Simulation summary

| formula | symmetry | functional | result |
|---|---|---|---|
| NH4MnF3 | P-4m2 | r2SCAN+rVV10 | net spin moment 0.0 Bohr magnetons per atom |
| MnCoGa | P-3m1 | DFT (r2SCAN) | average volume per atom 13 Å^3/atom |
| AgInGeSe4 | I-4 | r2SCAN+rVV10 | bulk modulus 37 GPa |
| LiTaNi2Sb2 | I-42d | hybrid DFT (HSE06) | theoretical VBM–CBM gap 0.7 eV |